Simulation summary

| compound | space group | system | method | remark | conduction band minimum below the vacuum level [eV] |
|---|---|---|---|---|---|
| ordered Mg0.2Zn0.8S | - | (11-20) surface slab, thickness: approx. 8 Å, indexing: ordered cell, substitution: O for outermost S | DFT (PBE) | - | 3.77 |
| Pb1 Se1 Sn1 Te1 | R3m, no. 160 | (11-20) surface, 8.8-Å-thick slab | DFT (PBEsol) | - | 3.90 |
| S1 Zn1 | - | (10-10) surface slab, thickness ≈ 10 Å | HSE06 hybrid DFT | - | 3.10 |
| O2 Si1 | - | (110) surface slab, approximately 12 Å thick, with Se on the outermost O sites | PBEsol+D3(BJ) | - | 4.06 |
| β-Ga2Se3 | - | (010) surface, 6.0-Å-thick slab | HSE06@PBE | - | 3.87 |
| Sb2 Te3 | - | atomically thin sheet | r2SCAN meta-GGA | - | 3.94 |
| wurtzite SnC | P63mc, no. 186 | (11-20) surface, film thickness: 3.5 Å, termination: H | DFT (PBEsol) | - | 1.80 |
| scheelite-type RbTcO4 | - | (001) surface, 9.8-Å-thick slab | DFT (PBE) | - | 3.79 |
| chalcopyrite AgInS2 | I-42d | (110) surface, 6.3 Å film | DFT-LDA | - | 4.48 |
| ordered MgBr0.5Cl1.5 | - | atomically thin sheet | HSE06@PBE | doubtful | 2.60 |
| PdTeSe | P3m1 | (11-20) surface, 3.9 Å film | DFT (PBEsol) | - | 4.12 |
| CuPt-ordered GaAs0.5Sb0.5 | - | (11-20) surface, 8.3-Å-thick slab | DFT (PBE) | - | 3.92 |
| O2 S1 Zn3 | Imm2, no. 44 | (100) surface, 3.5-Å-thick slab | DFT (PBE) | - | 3.70 |
| alpha-MgCl2 | - | atomically thin sheet, 3 layers thick | PBE+D3(BJ) | - | 2.29 |
| ordered ZnS0.5Te0.5 | R3m, no. 160 | (11-20) surface, 6.1-Å-thick slab | PBE0@PBE | - | 3.15 |
| B1 P1 | - | (110) surface slab, thickness ≈ 8 Å | PBE+D3 | - | 5.18 |